DFT results

Formula	Symmetry	System	measured	Theory	Result
orthorhombic Tl₂ZnTe₂	Ibam, #72	-	-	r²SCAN+rVV10	atomic volume 32.9 Å3/atom
orthorhombic CsLi₂I₃	Cmcm, #63	-	-	DFT-HSE06	calculated band gap 5.10 eV
rhombohedral YScN₂	R3̄m, #166	-	-	r²SCAN+rVV10	incompressibility 190 GPa
orthorhombic TiMnSi₂(021) surface	Pbam, #55	-	-	DFT-r2SCAN	electron work function 4.58 eV
CaSmHf3N5	R3m	-	-	DFT-r2SCAN	enthalpy of formation -1.87 eV/atom
orthorhombic distrontium germanide(001) surface	-	-	-	DFT-r2SCAN	E_surf 0.57 J/m²
orthorhombic InAl₂P₃	Cmc2₁, #36	substitutional Si on the P site (Si_P)	-	r²SCAN, against HSE06's band edges	depth of the impurity acceptor level above the top of the valence band 0.64 eV; depth of the deepest CTL from the closest band edge 0.64 eV
orthorhombic RbCu₂VSeS₃	Ama2, #40	elements: metals	-	DFT-r2SCAN	minimum site-exchange energy of two unlike atoms 2.36 eV
orthorhombic Zr₂B₃	Cmcm, #63	isolated Cu impurity	-	DFT-r2SCAN	ΔH_sol(Cu) 0.82 eV; ΔH_sol(Cu) at saturation 1.21 eV; relaxation volume of the Cu solute 9.1 Å³; ΔH_sol(saturation) − ΔH_sol(elemental reference) 0.38 eV
tetragonal LiTiSiO₄(110) surface	P4₁22, #91	-	-	DFT-r2SCAN	valence band maximum below the vacuum level 3.83 eV
monoclinic Mg₇Ga₈SnSe₁₂S₈	Pc, #7	-	-	HSE06+D3	atomic volume 21.6 Å3/atom
tetragonal MnAlN₂	I4̄2d, #122	-	-	r²SCANh	atomic volume 11.0 Å3/atom
ScZrAl19B42	Pm	-	-	DFT-r2SCAN	volumetric mass density 3.36 g/cc; ΔE vs. competing phases 38 meV per atom; cohesive energy Ec 5.48 eV/atom; electronic DOS g(EF) 0.15 per eV per atom
monoclinic CuGa₁₅As₁₅At	Cm, #8	-	-	r²SCANh	enthalpy of formation -0.40 eV/atom
GeSi7	Pbam	-	-	DFT-HSE06	calculated direct gap Eg^dir 1.34 eV; calculated band gap in the presence of spin-orbit coupling 1.32 eV
hexagonal Zn₂Ti₃O₈	P6₃mc, #186	-	ZnTi1.5O4 (alloy, spinel, Fd-3m): density = 4.52 g/cm³ (X-ray density)	DFT-HSE06	calculated direct gap Eg^dir 4.20 eV; volumetric mass density 4.71 g/cc; ΔE vs. competing phases 48 meV per atom